First-principles data

formula, method, remark, 0 K thermochemical threshold energy [eV]
gas-phase dissociative electron attachment e⁻ + TaF4(NHMe) → TaF4 + NHMe⁻, PBE0-D3(BJ)//ωB97X-D3(BJ), not checked against measurements, 3.64